{"formula": "CsTe", "sg": "Pbam", "case": "P substituting for Te, 1 in 16", "xc": "r²SCAN", "net spin magnetization integrated over the cell [μB]": 1, "largest local magnetic moment (spin contribution) [μB]": 0.422}
{"formula": "BaLa2S4", "sg": "I-42d", "case": "substitutional rubidium on the barium site (Rb_Ba), 1 of 4 replaced", "xc": "r2SCAN+rVV10", "net spin magnetization integrated over the cell [μB]": 0.997, "largest local magnetic moment (spin contribution) [μB]": 0.088}
{"formula": "NaLuPd6O8", "sg": "Pm-3", "case": "neutral Na-on-Pd antisite, 32-atom cell", "xc": "HSE", "remark": "doubtful", "net spin magnetization integrated over the cell [μB]": 0.000, "largest local magnetic moment (spin contribution) [μB]": 0.000}
{"formula": "WMo3S4Se4", "sg": "Pmm2", "case": "neutral molybdenum antisite on the selenium site (Mo_Se) (next to 3 Mo), 24-atom supercell", "xc": "r²SCAN", "net spin magnetization integrated over the cell [μB]": 2, "largest local magnetic moment (spin contribution) [μB]": 1.958}
{"formula": "Be2Zn3SSe4", "sg": "I-4m2", "case": "substitutional phosphorus on the sulfur site (P_S), 1 of 5 replaced", "xc": "r²SCAN", "net spin magnetization integrated over the cell [μB]": 1, "largest local magnetic moment (spin contribution) [μB]": 0.316}
{"formula": "MgTl2ZnF6", "sg": "Fm-3m", "case": "substitutional gold on the zinc site (Au_Zn), 1 of 4 replaced", "xc": "r²SCAN", "net spin magnetization integrated over the cell [μB]": 1, "largest local magnetic moment (spin contribution) [μB]": 0.661}
{"formula": "Fr4AuBr3", "sg": "Cmmm", "case": "neutral vacant bromine site (Va_Br) (site 2 of 2), 32-atom supercell", "xc": "r2SCAN+rVV10", "net spin magnetization integrated over the cell [μB]": 1, "largest local magnetic moment (spin contribution) [μB]": 0.023}
{"formula": "AuAlS2", "sg": "P2/c", "case": "neutral vacant aluminum site (Va_Al), 32-atom supercell", "xc": "r²SCAN", "remark": "doubtful: the moment doesn't fit the electron count, so bands are partly filled on this k-mesh", "net spin magnetization integrated over the cell [μB]": 1.744, "largest local magnetic moment (spin contribution) [μB]": 0.305}
{"formula": "Ga6P3AsSb2", "sg": "P3m1", "case": "neutral Ga vacancy (site 4 of 6), 36-atom cell", "xc": "r²SCAN", "remark": "doubtful: the moment doesn't fit the electron count, so bands are partly filled on this k-mesh", "net spin magnetization integrated over the cell [μB]": 1.738, "largest local magnetic moment (spin contribution) [μB]": 0.229}
{"formula": "VP2O7", "sg": "P1", "case": "neutral O vacancy (site 1 of 4), 40-atom cell", "xc": "r2SCAN+D3(BJ)-ATM", "net spin magnetization integrated over the cell [μB]": 6, "largest local magnetic moment (spin contribution) [μB]": 1.556}
{"formula": "In7PAs4Sb2", "sg": "R3m", "case": "neutral vacant indium site (Va_In) (site 3 of 7), 42-atom supercell", "xc": "GGA-PBEsol", "remark": "doubtful: it relaxed to a cell whose proportions differ from the given one's by over 8%", "net spin magnetization integrated over the cell [μB]": 0.111, "largest local magnetic moment (spin contribution) [μB]": 0.010}
{"formula": "AgZrPO5", "sg": "C2/c", "case": "substitutional germanium on the phosphorus site (Ge_P), 1 of 4 replaced", "xc": "SCAN+rVV10", "net spin magnetization integrated over the cell [μB]": 1, "largest local magnetic moment (spin contribution) [μB]": 0.420}
{"formula": "K2Li2RhO4", "sg": "C2/m", "case": "substitutional fluorine on the oxygen site (F_O) (3-fold site), 1 of 16 replaced", "xc": "r²SCAN", "net spin magnetization integrated over the cell [μB]": 3, "largest local magnetic moment (spin contribution) [μB]": 0.559}
{"formula": "Rb2CdPb", "sg": "Cmcm", "case": "substitutional indium on the lead site (In_Pb), 1 of 8 replaced", "xc": "LDA", "remark": "doubtful", "net spin magnetization integrated over the cell [μB]": 0.001}
{"formula": "lithium hexatitanate", "sg": "C2/m", "case": "substitutional indium on the titanium site (In_Ti) (site 2 of 3), 1 of 12 replaced", "xc": "GGA-PBEsol", "remark": "doubtful: the cell isn't fully relaxed", "net spin magnetization integrated over the cell [μB]": 1, "largest local magnetic moment (spin contribution) [μB]": 0.451}
{"formula": "HfSnS3Se", "sg": "P3m1", "case": "Sb substituting for S (site 4 of 6), 1 in 18", "xc": "rVV10", "remark": "doubtful: the moment doesn't fit the electron count, so bands are partly filled on this k-mesh", "net spin magnetization integrated over the cell [μB]": 0.750, "largest local magnetic moment (spin contribution) [μB]": 0.169}
{"formula": "Li4Ti5O12", "sg": "C2/c", "case": "substitutional gallium on the titanium site (Ga_Ti) (site 1 of 3), 1 of 10 replaced", "xc": "LDA", "net spin magnetization integrated over the cell [μB]": 1.001, "largest local magnetic moment (spin contribution) [μB]": 0.536}
{"formula": "GaAl2As2Sb", "sg": "P1", "case": "neutral gallium antisite on the arsenic site (Ga_As) (site 2 of 4), 48-atom supercell", "xc": "r²SCAN", "remark": "doubtful: the moment doesn't fit the electron count, so bands are partly filled on this k-mesh", "net spin magnetization integrated over the cell [μB]": 0.501, "largest local magnetic moment (spin contribution) [μB]": 0.078}
{"formula": "Sr2RuZnO6", "sg": "C2/m", "case": "substitutional aluminum on the zinc site (Al_Zn), 1 of 4 replaced", "xc": "HSE", "net spin magnetization integrated over the cell [μB]": 9, "largest local magnetic moment (spin contribution) [μB]": 1.768}
{"formula": "sillimanite (Al2SiO5)", "case": "substitutional copper on the aluminum site (Cu_Al) (6-fold site), 1 of 8 replaced", "xc": "r²SCAN", "net spin magnetization integrated over the cell [μB]": 2, "largest local magnetic moment (spin contribution) [μB]": 1.104}
{"formula": "Bi2Ge3O9", "sg": "P6_3/m", "case": "substitutional phosphorus on the oxygen site (P_O) (next to 1 Ge), 1 of 18 replaced", "xc": "TASK", "net spin magnetization integrated over the cell [μB]": 0.999, "largest local magnetic moment (spin contribution) [μB]": 0.392}
{"formula": "Rb2CuTaSe4", "sg": "P-1", "case": "substitutional cadmium on the copper site (Cd_Cu), 1 of 4 replaced", "xc": "r2SCAN+rVV10", "net spin magnetization integrated over the cell [μB]": 1, "largest local magnetic moment (spin contribution) [μB]": 0.236}
{"formula": "aluminum tetraoxycarbide", "sg": "Cmc2_1", "case": "substitutional chromium on the aluminum site (Cr_Al) (site 2 of 3), 1 of 24 replaced", "xc": "GGA-PBEsol", "net spin magnetization integrated over the cell [μB]": 3, "largest local magnetic moment (spin contribution) [μB]": 2.372}
{"formula": "zinc aluminate spinel", "case": "substitutional arsenic on the zinc site (As_Zn), 1 of 4 replaced", "xc": "GGA-PBEsol", "net spin magnetization integrated over the cell [μB]": 1, "largest local magnetic moment (spin contribution) [μB]": 0.267}
{"formula": "silicon dioxide", "sg": "P6_322", "case": "substitutional chromium on the silicon site (Cr_Si), 1 of 12 replaced", "xc": "r²SCAN", "net spin magnetization integrated over the cell [μB]": 2, "largest local magnetic moment (spin contribution) [μB]": 1.586}
{"formula": "stannite CCdTS", "sg": "I-42m", "case": "substitutional cobalt on the copper site (Co_Cu), 1 of 8 replaced", "xc": "r2SCAN+rVV10", "remark": "doubtful: the run may have ended in a false, metastable or unconverged electronic or spin state", "net spin magnetization integrated over the cell [μB]": 2.074, "largest local magnetic moment (spin contribution) [μB]": 2.063}
{"formula": "GaAl7P4As4", "sg": "P1", "case": "neutral P vacancy (site 1 of 4), 32-atom cell", "xc": "r2SCAN+D4", "remark": "doubtful: the moment doesn't fit the electron count, so bands are partly filled on this k-mesh", "net spin magnetization integrated over the cell [μB]": 0.516, "largest local magnetic moment (spin contribution) [μB]": 0.050}
{"formula": "Sr2CoNbO6", "sg": "Fm-3m", "case": "substitutional lanthanum on the strontium site (La_Sr), 1 of 8 replaced", "xc": "r²SCAN", "remark": "doubtful: the cells may be in different spin or electronic states, so their differences needn't come from the stated change", "net spin magnetization integrated over the cell [μB]": 15}
{"formula": "EuPt2Si2", "sg": "C2/m", "case": "substitutional arsenic on the silicon site (As_Si), 1 of 12 replaced", "xc": "HSE", "remark": "doubtful: the result may have an error that comes from the set-up or the analysis", "net spin magnetization integrated over the cell [μB]": 0.058}
{"formula": "Ni3V2O8", "sg": "Cmce", "case": "F substituting for O (site 2 of 3), 1 in 16", "xc": "r²SCAN", "remark": "doubtful", "net spin magnetization integrated over the cell [μB]": 11, "largest local magnetic moment (spin contribution) [μB]": 1.641}
{"formula": "InAl4P2As3", "sg": "Cm", "case": "neutral vacant arsenic site (Va_As) (site 3 of 3), 30-atom supercell", "xc": "AM05", "remark": "doubtful", "net spin magnetization integrated over the cell [μB]": 0.001, "largest local magnetic moment (spin contribution) [μB]": 0.000}
{"formula": "BaSrCu2S2F2", "sg": "P4mm", "case": "neutral vacant copper site (Va_Cu), 32-atom supercell", "xc": "RS-DDH", "remark": "doubtful", "net spin magnetization integrated over the cell [μB]": 0.000, "largest local magnetic moment (spin contribution) [μB]": 0.000}